Simulation summary

Compound & Symmetry & Functional & Volume [Å³/atom] \\
\hline
GdHf16V(CN2)9N18 & P3 & DFT (r2SCAN) & 12.4 \\
Cd6Sb2Te4Zn & C2 & r2SCAN+rVV10 & 32.3 \\